Simulation summary

* Cu3Al2GaSe6 (C2): rVV10 formation energy -0.42 eV/atom
* Zr3TiNb2Ge4 (Amm2): r²SCAN formation energy -0.79 eV/atom
* vanadium diboride (VB2) (R-3m): r²SCAN formation energy -0.67 eV/atom [expt.: VB2 (P6/mmm): formation enthalpy -203.8 kJ/mol (298.15 K)]
* Mo2ZnC (R-3m): RPA@r2SCAN formation energy 0.04 eV/atom
* ordered Sn0.5Si0.5P (I-42d): MS1 formation energy 0.10 eV/atom
* W2Nb2CN (P3m1): MACE-MPA-0 (machine-learned potential) formation energy -0.35 eV/atom
* MoPt2Se5Te (Cm): r2SCAN+rVV10 formation energy -0.35 eV/atom
* chromium diarsenide (CrAs2) (C2/m): OFR2 formation energy -0.11 eV/atom
* ZrCd2Sb (I-4m2): r²SCAN formation energy -0.21 eV/atom
* ZrTaPt8 (Cmmm): WC (remark: doubtful: it includes the strain energy of another functional's geometry) formation energy -0.38 eV/atom
* SnPbSe2 (P4/mmm): PET-OMAD-S (machine-learned potential) formation energy -0.48 eV/atom
* CuBGeS4 (I-4): PET-MAD-S 1.6 (machine-learned potential) formation energy -0.48 eV/atom
* Tl2NiCl5 (I4mm): LDA (remark: doubtful: it includes the strain energy of another functional's geometry) formation energy -0.89 eV/atom
* In2PbZrO6 (R3): SevenNet-l3i5+D3(BJ) (machine-learned potential) formation energy -2.00 eV/atom
* CaLa2CoO6 (R-3): GGA-PBEsol formation energy -2.66 eV/atom
* Na2HCl (P4/mmm): PET-MAD-S 1.6+D3(BJ) (machine-learned potential) formation energy -1.17 eV/atom
* Li4Ge2S5O (Cm): SevenNet-0 (machine-learned potential) formation energy -1.01 eV/atom
* CaYCu2Sn2 (P-3m1): r2SCAN+D3(BJ) formation energy -0.57 eV/atom
* SrNiBr6 (R-3): GGA-PBEsol formation energy -1.00 eV/atom
* VNi5 (F-43m): RPA@r2SCAN formation energy 0.01 eV/atom
* C6H12N4O8Ge (P-1): HSE06+D3(BJ) (remark: doubtful: the cell isn't fully relaxed) formation energy -0.34 eV/atom
* Ti3Ru2Ir (I4/mmm), I4/mmm order with 56% unlike pairs: r²SCAN formation energy -0.88 eV/atom
* Al4Ge4Te3S (Pm): r2SCAN+rVV10 (remark: doubtful: it includes the strain energy of another functional's geometry) formation energy -0.41 eV/atom
* PbSnTe2 (Pmm2): AM05+SOC (remark: doubtful: it includes the strain energy of another functional's geometry) formation energy -0.29 eV/atom
* Ca3Ta2O3S4 (P63): optB86b-vdW (remark: doubtful: it includes the strain energy of another functional's geometry) formation energy -2.30 eV/atom
* Ag2CdSiS3Te (Cm): r²SCAN formation energy -0.46 eV/atom
* Y5CN4 (I4/m): PET-OMAD-S (machine-learned potential) formation energy -1.49 eV/atom
* AuHg2InS4 (Cm): r2SCAN+D4 (remark: doubtful: it includes the strain energy of another functional's geometry) formation energy -0.33 eV/atom
* Zr5SSe5Te4 (P3m1): PET-MAD-S 1.6 (machine-learned potential) (remark: doubtful: it includes the strain energy of another functional's geometry) formation energy -1.39 eV/atom
* RbK4LiAs2 (R-3m): GGA-PBEsol formation energy -0.37 eV/atom
* niobium dioxide (NbO2) (C2/m): r²SCAN formation energy -2.75 eV/atom [expt.: NbO2 (I41/a): formation enthalpy -798.15 kJ/mol, or -2.7574 eV/atom (298 K)]
* Sr2Pt3LiAs4 (P-4m2): PET-OMAD-S (machine-learned potential) formation energy -0.82 eV/atom